With HSEsol, we obtain for tetragonal V3Cr2Ru (101) (space group #123) (8.3-Å-thick slab) (remark: doubtful: it includes the strain energy of another functional's geometry) a surface formation energy of 3.68 J m-2. Calculations on tetragonal Hf2FePtSb2 (110) (space group #122) (10.9-Å-thick slab) with PET-OMat-S (machine-learned potential) yield a surface formation energy of 1.42 J m-2.